At the DFT-PBEsol level, Ta2MoSi6 [C222, No. 21] shows a volume of 14 Å³ per atom.

At the r²SCAN+D3(BJ) level, Y2SnGe [Pm] shows a volume of 25 Å³ per atom.